r2SCAN+rVV10 run on glassy bismuth niobium oxide (Bi0.66Nb0.34O1.84) (remark: a learned potential made the glass) finished: phonon heat capacity Cv(100 K) in the harmonic approximation = 0.148 J/(g K), phonon heat capacity Cv(150 K) in the harmonic approximation = 0.200 J/(g K), phonon heat capacity Cv(200 K) in the harmonic approximation = 0.239 J/(g K), phonon heat capacity Cv(250 K) in the harmonic approximation = 0.266 J/(g K), phonon heat capacity Cv(300 K) in the harmonic approximation = 0.286 J/(g K), phonon heat capacity Cv(400 K) in the harmonic approximation = 0.311 J/(g K)
r2SCAN+rVV10 run on glassy Si40.8O14.2N45 (remark: a learned potential made the glass) finished: phonon heat capacity Cv(100 K) in the harmonic approximation = 0.170 J/(g K), phonon heat capacity Cv(150 K) in the harmonic approximation = 0.321 J/(g K), phonon heat capacity Cv(200 K) in the harmonic approximation = 0.461 J/(g K), phonon heat capacity Cv(250 K) in the harmonic approximation = 0.586 J/(g K), phonon heat capacity Cv(300 K) in the harmonic approximation = 0.691 J/(g K), phonon heat capacity Cv(400 K) in the harmonic approximation = 0.851 J/(g K)